DFT results

c-In$_{2}$O$_{3}$, Si-O pair ($\mathrm{Si_{In}}$–$\mathrm{O_{i}}$), charge +2, spin 1/2, on the In site with 6 O at a mean 2.19 Å, about C1 symmetry, nucleus: O with 1 Si at 1.77 Å and 2 In at 2.21 to 2.25 Å, 2.36 Å from the atom with the most spin | r2SCAN on HSE06 geometries (remark: the sign means little, as η is near 1) | oxygen-17 quadrupole coupling constant (QCC) -2.88 MHz
*SiBr$_{2}$Cl$_{2}$ → *SiBr$_{2}$Cl + *Cl on TaSi$_{2}$(10-12) (Si-terminated) | RPBE//rev-vdW-DF2 | E$_{TS}$ relative to the gas-phase reactant 1.20 eV
additional zinc atom in the amorphous AlN matrix, charge state +2, E$_{F}$ at midgap, averaged over the lowest-energy site of each cell | r2SCAN+rVV10 on r2SCAN geometries (remark: not checked against measurements; a learned potential made the glass) | insertion energy relative to bulk Zn 1.51 eV | solution energy relative to a free Zn atom -0.18 eV
amorphous Zr2Al2O7, reaction Al-O + NH3 → Al-NH2 + H-O of one molecule with one Al-O bond, at one 1.83 Å bond picked for a low transition state, with the attacked Al bonded to 5 O, and the leaving O to 2 Al and 1 Zr at angles of 111° and 127° to the bond | PBE0-D3(BJ) on r2SCAN+rVV10 geometries (remark: a learned potential made the glass; the attacked bond doesn't fully break) | calculated band gap E$_{g}$ at Γ for the transition structure 5.74 eV | calculated cell bandgap at the Γ point after the reaction 5.73 eV
Co (space group P63/mmc), O trapped at a vacancy, ferromagnetic, O next to 5 Co, including the vacancy's formation, O taken from H2O with release of H2 | PBEsol on rescaled RPBE geometries (remark: not checked against measurements) | heat of solution without zero-point correction 3.48 eV | dissolution energy with RPBE zero-point correction 3.25 eV
amorphous Ga2O3, O atom (bonded to 4 Ga; 2.74 Å from the defect) at an O vacancy holding two H (charge +2; as one H on metal and a hydroxyl; the missing O was bonded to 3 Ga; nearest metals Ga at 1.8 Å, Ga at 1.9 Å, Ga at 2.2 Å, Ga at 2.8 Å and Ga at 2.9 Å) | r2SCAN meta-GGA (remark: such values missed their lab check; a learned potential made the glass) | ¹⁷O NMR quadrupolar coupling parameter C_Q 3.63 MHz | electric field gradient asymmetry parameter 0.15
the gas-phase reaction AlCl2(NiPr2) → AlHCl2 + iPrN=CMe2 | transition-state theory on CCSD(T)//PBE0-D3(BJ) (remark: not checked against measurements; the saddle lies below the separated products) | log10 of the first-order rate coefficient at the high-pressure limit, in s⁻¹, at 200 °C -1.5 | log10 of the first-order rate coefficient at the high-pressure limit, in s⁻¹, at 300 °C 1.1 | log10 of the first-order rate coefficient at the high-pressure limit, in s⁻¹, at 400 °C 2.9
amorphous In-Ga-Zn oxide (In:Ga:Zn = 10:1:1), O atom (bonded to 3 In; 3.59 Å from the defect) at an O vacancy (charge 0; the missing O was bonded to 3 In; nearest metals In at 1.7 Å, In at 2.1 Å, In at 2.1 Å, In at 3.1 Å and In at 3.6 Å) | LAK on r2SCAN geometries (remark: such values missed their lab check; a learned potential made the glass) | ¹⁷O NMR quadrupolar coupling parameter C_Q 3.57 MHz